gaseous bis(1-dimethylamino-2-methyl-2-propoxo)germanium (Ge(dmamp)2), Ge atom (bonded to 2 O and N), isolated molecule; r2SCAN+rVV10; d_min(Ge–O): 1.85 Å; length of the longest germanium–oxygen bond: 1.88 Å; length of the Ge–N bond: 2.29 Å
α-cristobalite SiO2(101) with 4.9 single silanols per nm², Ge atom (in C6H20GeHfN3O3; bonded to 3 O, and to O of the surface) of the adsorbed product of the step Ge-O-H* + Hf(NMe2)4 → Ge-O-Hf(NMe2)3* + HNMe2 (earlier: GeCl4 binds at O-H and loses Cl as HCl, then H2O replaces the grafted group's Cl with OH, releasing HCl (three times)), coverage 0.61 per nm²; r2SCAN+rVV10 (remark: the product may have lower forms); d_min(Ge–O): 1.74 Å; length of the longest germanium–oxygen bond: 1.76 Å; germanium–oxygen bond distance to the surface: 1.74 Å; height above the topmost non-hydrogen atom of the adsorbate-free surface: 1.2 Å